We ran GGA-PBEsol on MnCo3 (Pm-3m) and found that its lowest zone-center optical phonon frequency (negative if imaginary) is 231.4 cm-1.
When CaNi2P2 (I4/mmm) is calculated with r²SCAN, the lowest zone-center optical phonon frequency (negative if imaginary) is 133.1 cm-1.
When CaF2-type NiSi2 (uniaxial strain ε = +1% along [110]) is calculated with HSE, the lowest zone-center optical phonon frequency (negative if imaginary) is 309.2 cm-1.
When CaSb2TiO6 (R3) is calculated with GGA-PBEsol, the lowest zone-center optical phonon frequency (negative if imaginary) is 72.77 cm-1, the average ε_∞ is 5.412, the zero-frequency electronic refractive index (directional average) is 2.326 and the optical birefringence (extraordinary minus ordinary) is -0.206.
We ran PET-OMAD-S (machine-learned potential) on PbGe8Si3 (P3m1) (external pressure of 1 GPa) and found that its lowest zone-center optical phonon frequency (negative if imaginary) is 26.05 cm-1.
When Mg3ZnSe4 (I-42m) is calculated with r²SCAN, the lowest zone-center optical phonon frequency (negative if imaginary) is 80.91 cm-1, the average ε_∞ is 4.684, the zero-frequency electronic refractive index (directional average) is 2.164 and the optical birefringence (extraordinary minus ordinary) is 0.001.
When Ti6GaC (R-3) is calculated with MACE-MPA-0 (machine-learned potential), the lowest zone-center optical phonon frequency (negative if imaginary) is 92.95 cm-1.
We ran GGA-PBEsol on In4Ga2P5As (P3m1) and found that its lowest zone-center optical phonon frequency (negative if imaginary) is 33.48 cm-1, its isotropic average of the lattice thermal conductivity tensor at room temperature is 20.53 W/m·K, its κ_ph(300 K) perpendicular to the c axis is 23.29 W/m·K and its isotopically pure lattice thermal conductivity κ_pure at room temperature, averaged over x, y and z is 20.74 W/m·K.
When Al2AsBi (R3m) is calculated with r²SCAN, the lowest zone-center optical phonon frequency (negative if imaginary) is 32.52 cm-1, the isotropic average of the lattice thermal conductivity tensor at room temperature is 15.70 W/m·K, the κ_ph(300 K) perpendicular to the c axis is 19.42 W/m·K and the isotopically pure lattice thermal conductivity κ_pure at room temperature, averaged over x, y and z is 15.70 W/m·K.
When MgMoO4 (I41/a) is calculated with r²SCAN, the lowest zone-center optical phonon frequency (negative if imaginary) is 100.7 cm-1.
We ran GGA-PBEsol on HfTi2SiC4 (P3m1) ((0001) in-plane biaxial strain of +0.8%) and found that its lowest zone-center optical phonon frequency (negative if imaginary) is 78.85 cm-1.
When La4NiPt3Si4 (C2) is calculated with MACE-MPA-0 (machine-learned potential), the lowest zone-center optical phonon frequency (negative if imaginary) is 58.36 cm-1.
When Cu4SnAs10 (R3m) is calculated with r²SCAN, the lowest zone-center optical phonon frequency (negative if imaginary) is 36.43 cm-1.
When Mg2HgN2 (I4/mmm) is calculated with GGA-PBEsol, the lowest zone-center optical phonon frequency (negative if imaginary) is 118.8 cm-1.
When ordered W0.75Mo0.25Ta2 (Immm) is calculated with EAM (force field), the lowest zone-center optical phonon frequency (negative if imaginary) is 73.55 cm-1.
When Sr2CoIrIn4 (Amm2) is calculated with r²SCAN, the lowest zone-center optical phonon frequency (negative if imaginary) is 72.07 cm-1.
We ran HSE on MgAg2GeSe4 (I-4) ([100] axis strained by +1.6%, remaining dimensions unchanged) and found that its lowest zone-center optical phonon frequency (negative if imaginary) is 29.23 cm-1.
We ran rVV10 on AlSiTe3 (P-31m) and found that its lowest zone-center optical phonon frequency (negative if imaginary) is 58.90 cm-1.
When Au2As (Fm-3m) is calculated with HSE12, the lowest zone-center optical phonon frequency (negative if imaginary) is 70.79 cm-1.
When Sn3Ge2Pb (I-4m2) is calculated with rev-vdW-DF2, the lowest zone-center optical phonon frequency (negative if imaginary) is 26.40 cm-1.
When V5Al (Cmmm) (external pressure of 5 GPa) is calculated with HSE, the lowest zone-center optical phonon frequency (negative if imaginary) is 165.0 cm-1.
When AgIn5S4Se4 (P-42m) is calculated with r²SCAN, the lowest zone-center optical phonon frequency (negative if imaginary) is 34.03 cm-1, the isotropic average of the lattice thermal conductivity tensor at room temperature is 2.162 W/m·K, the κ_ph(300 K) perpendicular to the c axis is 2.675 W/m·K, the c-axis lattice thermal conductivity at room temperature is 1.137 W/m·K and the isotopically pure lattice thermal conductivity κ_pure at room temperature, averaged over x, y and z is 2.174 W/m·K.
When Ga3AlBAs5 (R3m) is calculated with GGA-PBEsol, the lowest zone-center optical phonon frequency (negative if imaginary) is 45.24 cm-1.
We ran HSE on FeIr7 (Fm-3m) (external pressure of 15 GPa) (remark: not the ground state) and found that its lowest zone-center optical phonon frequency (negative if imaginary) is 106.5 cm-1.
When TeBr3 (Cm) (external pressure of 1 GPa) is calculated with PET-OMat-S+D3(BJ) (machine-learned potential), the lowest zone-center optical phonon frequency (negative if imaginary) is 33.17 cm-1.
We ran r²SCAN on SrZrTeO6 (P312) and found that its lowest zone-center optical phonon frequency (negative if imaginary) is 91.22 cm-1, its average ε_∞ is 3.411, its zero-frequency electronic refractive index (directional average) is 1.847 and its optical birefringence (extraordinary minus ordinary) is -0.233.
When CaAu2Si2 (I4/mmm) (on the lattice of CaAu2Ge2) is calculated with GGA-PBEsol, the lowest zone-center optical phonon frequency (negative if imaginary) is 36.48 cm-1.
When CsYS2 (R-3m) is calculated with GGA-PBEsol, the lowest zone-center optical phonon frequency (negative if imaginary) is 63.57 cm-1, the isotropic average of the lattice thermal conductivity tensor at room temperature is 3.503 W/m·K, the κ_ph(300 K) perpendicular to the c axis is 3.892 W/m·K, the c-axis lattice thermal conductivity at room temperature is 2.725 W/m·K and the isotopically pure lattice thermal conductivity κ_pure at room temperature, averaged over x, y and z is 3.512 W/m·K.
When AuF2 (Cmce) (uniaxial strain ε = -1% along [001]) is calculated with HSE06+D3(BJ), the lowest zone-center optical phonon frequency (negative if imaginary) is -417.2 cm-1.
We ran PET-MAD-S 1.6 (machine-learned potential) on Ni3In2Ge (P6/mmm) and found that its lowest zone-center optical phonon frequency (negative if imaginary) is 65.85 cm-1.
We ran MACE-MPA-0 (machine-learned potential) on In2MnZnF6 (Fm-3m) ((110) in-plane biaxial strain of -1%) and found that its lowest zone-center optical phonon frequency (negative if imaginary) is 14.28 cm-1.
When NiCu2 (P-3m1) (+2.25% uniaxial strain along [11-20], other dimensions held) is calculated with r²SCAN, the lowest zone-center optical phonon frequency (negative if imaginary) is 105.8 cm-1.